Crystal, Symmetry, Case, Method, Remark, Result
Mn2CoZn(1 1 0) surface, F-43m, 6.0-Å-thick slab, DFT (r2SCAN), -, magnetic moment per atom 2.11 μB per atom
TaNi4Ga(0 1 0) surface, C2/m, 11.7-Å-thick slab, DFT (PBEsol), -, work function φ 4.76 eV
Ag6CdHg2Sn3S6Se6, P1, -, PET-OMAD-S (machine-learned potential), -, volume per atom 25.5 Å3/atom
PtGe2, -, "(110)-cut slab, thickness ≈ 11 Å", hybrid DFT (HSE06), -, density of states within about 0.2 eV of the Fermi energy 0.277 states/eV per atom
Cu2CoBr4(1 0 1) surface, I-42m, 4.9-Å-thick slab, DFT (PBEsol), -, largest local spin magnetic moment μ_spin 2.248 Bohr magnetons
TiNb6Ga, Amm2, "Hf_Ti center, sublattice concentration 1/4", DFT (r2SCAN), -, substitution energy E_sub 0.17 eV
Pd6Ag5Sn, P2/m, "Ag_Pd^0 center (next to 6 Ag, 4 Pd and 2 Sn), 24-atom supercell, elemental reference states", hybrid DFT (HSE06), doubtful: it includes the strain energy of another functional's geometry, formation enthalpy 0.59 eV
MgZn2S3(0 1 0) surface, Imm2, 11.6-Å-thick slab, hybrid DFT (HSE06), -, theoretical energy band gap 3.80 eV
Sr4RuGaO8, Cmmm, "neutral O vacancy (next to 1 Ga), 28-atom cell", DFT (PBEsol), not the ground state, net spin magnetization integrated over the cell 4 Bohr magnetons; largest local spin magnetic moment μ_spin 1.132 Bohr magnetons
MgHgZn2Te4, P3m1, -, DFT (r2SCAN), -, hole conductivity effective mass (directional harmonic mean) 0.245 m0
TaWN, P3m1, "(11-20) surface, 7.6 Å film", DFT (r2SCAN), -, average distance from each atom to its closest neighbor 2.076 Å; slab thickness between the outermost nuclei 6.131 Å; min. internuclear distance 2.028 Å
Y4Al2O(1 0 0) surface, I4/mmm, 4.5-Å-thick slab, DFT (r2SCAN), -, work function φ 2.70 eV